Computed values

rock-salt GeSe [Fm-3m, #225] was studied in DFT (PBE), where its isotropic aggregate VP equals 4.590 km/s, its transverse elastic wave velocity in the polycrystal equals 2.830 km/s and its Debye temperature from elastic constants equals 328.3 K.
Within PET-OMat-S (machine-learned potential), Sc3BSn [Pm-3m, #221] (cell parameters taken from Sc3BPb) is found to have an isotropic aggregate VP of 6.304 km/s, a transverse elastic wave velocity in the polycrystal of 3.957 km/s and a Debye temperature from elastic constants of 473.6 K.
Within DFT (PBEsol), antiperovskite Ca3PbO is found to have an isotropic aggregate VP of 4.853 km/s, a transverse elastic wave velocity in the polycrystal of 3.055 km/s and a Debye temperature from elastic constants of 356.4 K.
Within Stillinger-Weber (force field), Hg4TeSe3 [P-43m] is found to have an isotropic aggregate VP of 2.965 km/s, a transverse elastic wave velocity in the polycrystal of 1.455 km/s and a Debye temperature from elastic constants of 157.5 K.
Within PET-OMat-S (machine-learned potential), DyPtBi [F-43m] is found to have an isotropic aggregate VP of 3.437 km/s, a transverse elastic wave velocity in the polycrystal of 1.902 km/s and a Debye temperature from elastic constants of 214.3 K.
MoCoSi [F-43m] was studied in PET-OMat-S (machine-learned potential), where its isotropic aggregate VP equals 6.102 km/s, its transverse elastic wave velocity in the polycrystal equals 3.050 km/s and its Debye temperature from elastic constants equals 420.5 K.
As measured, FeNi3 (phase not stated) has a Debye temperature of 400 K (calorimetric, approximate value, specific heat). Within EAM (force field), awaruite (FeNi3) is found to have an isotropic aggregate VP of 5.394 km/s, a transverse elastic wave velocity in the polycrystal of 2.838 km/s and a Debye temperature from elastic constants of 423.6 K.
Within PET-OMat-S+D3(BJ) (machine-learned potential), ZrOS [P213, #198] is found to have an isotropic aggregate VP of 6.434 km/s, a transverse elastic wave velocity in the polycrystal of 3.238 km/s and a Debye temperature from elastic constants of 434.5 K.